{"formula": "monoclinic HfO2", "sg": "P21/c", "case": "In on Hf's site next to a vacancy of O, on the O site with 3 Hf neighbours at a mean 2.08 Å, net spin 1 μB at charge 0 and 0 μB at charge -1", "xc": "HISS", "remark": "one charge is never the lowest (negative U); such values missed their lab check", "lattice relaxation energy in charge state 0, starting from the relaxed structure of charge state -1 [eV]": 1.60, "lattice relaxation energy in charge state -1, starting from the relaxed structure of charge state 0 [eV]": 1.62}
{"formula": "β-Si3N4", "sg": "P6_3/m, no. 176", "case": "Re_Si, net spin 1 μB at charge -4 and 2 μB at charge -5, in a metastable form at charge -4", "xc": "DD-r2SCAN", "remark": "one charge is never the lowest (negative U); a lower electronic state was found; an unsure charge correction; such values missed their lab check", "lattice relaxation energy in charge state -4, starting from the relaxed structure of charge state -5 [eV]": 0.63, "Huang–Rhys factor S for relaxation in charge state -4 from the geometry of charge state -5": 11, "effective mode energy in charge state -4, one-dimensional -4/-5 configuration coordinate [meV]": 46, "lattice relaxation energy in charge state -5, starting from the relaxed structure of charge state -4 [eV]": 0.64, "Huang–Rhys factor S for relaxation in charge state -5 from the geometry of charge state -4": 11, "effective mode energy in charge state -5, one-dimensional -4/-5 configuration coordinate [meV]": 47}